Computed values

According to rev-vdW-DF2//r2SCAN+rVV10, the reaction H2S(g) → SH* + H* (dissociative adsorption; SH goes to the In atom and H to the P atom) at two bonded surface atoms (bare In and bare P) on clean (110) InP (in-plane supercell area of 1.47 nm²) (remark: r2SCAN+rVV10 missed its lab check on barriers) has a reaction barrier with respect to the adsorbed initial state of 0.84 eV, an energy of the activated complex with the isolated reactants taken as zero of 0.02 eV and a ΔE‡_rev of 1.06 eV.

According to DFT (r2SCAN), a Ti atom occupying a Hf lattice site paired with a H interstitial (Ti$_{Hf}$–H$_{i}$) in monoclinic HfO$_2$ in P2$_1$/c (charge +1, C1 symmetry, local vibrational mode: the 2nd highest of 2, a bend or wag of H across its bond to O) has a harmonic vibrational wavenumber of 969 cm-1.